First-principles data

compound  space group  case  method  remark  result
Si  -  selenium–zinc complex (SeSi–ZnSi), net spin 1 μB at charge +1 and 0 μB at charge 0  DD-r2SCAN  from an extrapolated curve; such barriers missed their lab check, and real ones can be far lower  classical barrier for electron capture at charge state +1 (configuration-coordinate diagram) 1.59 eV; classical thermal barrier for hole capture from the 1D configuration-coordinate model, starting charge state 0 0.01 eV; Marcus-theory energy barrier to hole capture, initial charge 0 0.01 eV
monoclinic O₂Zr  -  niobium-for-zirconium substitution (NbZr), net spin 0 μB at charge +1 and 1 μB at charge 0  HISS  such barriers missed their lab check, and real ones can be far lower  classical barrier for electron capture at charge state +1 (configuration-coordinate diagram) 0.23 eV; nonradiative electron capture barrier in the Marcus approximation, charge state +1 before capture 0.22 eV
rutile O₂Ti  P4₂/mnm, No. 136  technetium-for-titanium substitution (TcTi), net spin 2 μB at charge -1 and 3 μB at charge -2  DD-r2SCAN  depends on the cell's size; from an extrapolated curve; such barriers missed their lab check, and real ones can be far lower  classical barrier for electron capture at charge state -1 (configuration-coordinate diagram) 0.04 eV; nonradiative electron capture barrier in the Marcus approximation, charge state -1 before capture 0.05 eV
rutile O₂Sn  P4₂/mnm, No. 136  bismuth-for-tin substitution (BiSn), net spin 0 μB at charge +1 and 1 μB at charge 0  HSE  from an extrapolated curve; such barriers missed their lab check, and real ones can be far lower  classical barrier for electron capture at charge state +1 (configuration-coordinate diagram) 0.04 eV; nonradiative electron capture barrier in the Marcus approximation, charge state +1 before capture 0.05 eV; Marcus-theory energy barrier to hole capture, initial charge 0 0.60 eV
AsGa  -  gallium–vacancy complex (GaAs–VAs), net spin 1 μB at charge 0 and 0 μB at charge -1, in a metastable form at charge -1  DD-r2SCAN  from an extrapolated curve; such barriers missed their lab check, and real ones can be far lower  classical thermal barrier for hole capture from the 1D configuration-coordinate model, starting charge state -1 0.22 eV
alpha-quartz SiO2  P3221  S on O's site next to interstitial Li, net spin 0 μB at charge +1 and 1 μB at charge 0  HSE  a lower electronic state was found; one charge is never the lowest (negative U); the pair isn't bound at some charges; one vibration describes it poorly; from an extrapolated curve; such barriers missed their lab check, and real ones can be far lower  classical barrier for electron capture at charge state +1 (configuration-coordinate diagram) 0.82 eV; nonradiative electron capture barrier in the Marcus approximation, charge state +1 before capture 0.56 eV; Marcus-theory energy barrier to hole capture, initial charge 0 0.56 eV
CdTe  -  chromium-for-cadmium substitution (CrCd), net spin 4 μB at charge 0 and 5 μB at charge -1  HISS  the carrier changes its orbital on the way; such barriers missed their lab check, and real ones can be far lower  classical barrier for electron capture at charge state 0 (configuration-coordinate diagram) 0.02 eV; nonradiative electron capture barrier in the Marcus approximation, charge state 0 before capture 0.02 eV
MgO  -  rhenium-for-magnesium substitution (ReMg), net spin 2 μB at charge +3 and 3 μB at charge +2  r²SCAN  the carrier changes its orbital on the way; from an extrapolated curve; such barriers missed their lab check, and real ones can be far lower  classical thermal barrier for hole capture from the 1D configuration-coordinate model, starting charge state +2 0.10 eV
bixbyite In2O3  Ia-3  Ti on In's site next to a vacancy of In, on the In site with 6 O neighbours at a mean 2.18 Å and the In site with 6 O neighbours at a mean 2.19 Å, net spin 2 μB at charge +2 and 1 μB at charge +1  DD-r2SCAN  the same atoms are lower as another defect; such barriers missed their lab check, and real ones can be far lower  classical barrier for electron capture at charge state +2 (configuration-coordinate diagram) 0.33 eV; nonradiative electron capture barrier in the Marcus approximation, charge state +2 before capture 0.38 eV
GaP  -  phosphorus antisite on the gallium site (PGa), net spin 0 μB at charge 0 and 1 μB at charge -1  r²SCAN  such barriers missed their lab check, and real ones can be far lower  classical barrier for electron capture at charge state 0 (configuration-coordinate diagram) 0.00 eV; nonradiative electron capture barrier in the Marcus approximation, charge state 0 before capture 0.00 eV
monoclinic HfO₂  P2₁/c, No. 14  barium–tantalum complex (BaHf–TaHf), net spin 1 μB at charge 0 and 0 μB at charge -1, in a metastable form at charge -1  HSE  one charge is never the lowest (negative U); such barriers missed their lab check, and real ones can be far lower  classical barrier for electron capture at charge state 0 (configuration-coordinate diagram) 0.99 eV; nonradiative electron capture barrier in the Marcus approximation, charge state 0 before capture 1.48 eV
GaN  -  arsenic–fluorine complex (AsN–FN), net spin 0 μB at charge +2 and 1 μB at charge +1, in a metastable form at charge +2  r²SCAN  one charge is never the lowest (negative U); such barriers missed their lab check, and real ones can be far lower  classical thermal barrier for hole capture from the 1D configuration-coordinate model, starting charge state +1 0.07 eV